Simulation summary

Crystal, Symmetry, Theory, Calculated band-gap energy [eV]
CrMnAlSb, P21, DFT-PBE, 0.00